DFT results

r2SCAN+rVV10 predicts that the reaction Si2H6(g) → SiH3* + SiH3* (dissociative adsorption) at the two atoms of one dimer (bare As and bare As) on β phase of the c(4×4) reconstruction of clean AlAs(001) (middle dimer of its block, 1.28 nm² cell) has a ZPVE correction to ΔE‡ referenced to the adsorbed reactants of -0.02 eV, a ZPE contribution to the barrier height measured from the separated reactants of 0.00 eV and a zero-point correction to the adsorption energy of the unreacted molecule of 0.02 eV.

r2SCAN+rVV10 gives the reaction O-H* + Ga(iPr)3 → O-Ga(iPr)2* + C3H8 (first ligand exchange) on β-phase Ga2O3(010) surface after hydroxylation, with areal densities of 5.8 nm⁻² for terminal OH and 5.8 nm⁻² for bridging OH (A = 1.37 nm² per surface cell) a zero-point vibrational contribution to the activation energy out of the adsorbed precursor state of -0.14 eV, a zero-point vibrational energy (ZPVE) correction to the TS energy, relative to the separated reactants of -0.09 eV, a zero-point correction to E_ads before reaction of 0.05 eV and a ΔE_ZPE of the overall reaction, from separated reactants to separated products of 0.02 eV.

r2SCAN+rVV10 predicts that the reaction AsH3(g) + Cl* → AsH2* + HCl(g) (exchange with a surface group; the two bonds swap partners) at a surface Sn atom next to Ge on Ge(001)-(2×1)-Cl surface (A = 2.56 nm² per surface cell) has a zero-point vibrational contribution to the activation energy out of the adsorbed precursor state of -0.06 eV, a zero-point vibrational energy (ZPVE) correction to the TS energy, relative to the separated reactants of 0.00 eV, a zero-point correction to E_ads before reaction of 0.05 eV and a ΔE_ZPE of the overall reaction, from separated reactants to separated products of -0.01 eV.

r2SCAN+rVV10 gives the reaction F* + H* → HF(g) (recombinative desorption) at the two atoms of one dimer (Ge-F and Ge-H) on otherwise chlorine-terminated Si(001)-2×1 surface (in-plane supercell area of 2.36 nm²) a zero-point-energy contribution to the activation barrier of -0.09 eV and a change in zero-point energy on reaction to the separated products of -0.02 eV.